Computed values

formula & space group & case & theory & remark & maximum zone-center phonon frequency (no LO-TO splitting) [cm-1] \\
\hline
AlFe2V & No. 225 & (001) in-plane biaxial strain of -1% & PET-OMat-S (machine-learned potential) & without LO-TO splitting & 388 \\
Sc2YBN4 & No. 47 & - & DFT (PBEsol) & without LO-TO splitting & 726 \\
AgAuNi2Sb4 & No. 10 & - & DFT (PBEsol) & without LO-TO splitting & 212 \\
GaAl2Zn3Co6 & No. 65 & - & PET-OMat-S (machine-learned potential) & without LO-TO splitting & 354 \\
Ti6Ga2O & Fm-3m & - & DFT (PBEsol) & without LO-TO splitting & 517 \\
TaNiCo4 & F-43m & - & r2SCAN meta-GGA & doubtful; without LO-TO splitting & 394 \\
AlAu6Y2 & No. 12 & - & MACE-MPA-0 (machine-learned potential) & without LO-TO splitting & 287 \\
In3Au2Sc2 & No. 12 & - & PET-MAD-S 1.6 (machine-learned potential) & without LO-TO splitting & 231 \\
La5As4Bi & No. 139 & - & SevenNet-0 (machine-learned potential) & without LO-TO splitting & 153 \\
CoPtNi2Ag4 & I4mm & - & r2SCAN meta-GGA & without LO-TO splitting & 215 \\
Zn6LaSc & P4/mmm & - & PET-OMAD-S (machine-learned potential) & without LO-TO splitting & 239 \\
CuMo3V4 & No. 123 & - & PET-OMat-S (machine-learned potential) & without LO-TO splitting & 295 \\
V3Ge & Pm-3n & on the lattice of V3Sn & r2SCAN meta-GGA & without LO-TO splitting & 218 \\
SnCu2MgTe4 & No. 121 & - & WC & without LO-TO splitting & 280 \\
RuV2 & No. 139 & - & HSE06 hybrid DFT & without LO-TO splitting & 392 \\
C10H24Cu2N4O8 & P-1 & - & CHGNet 0.3.0+D3(BJ) (machine-learned potential) & not the ground state; without LO-TO splitting & 3021 \\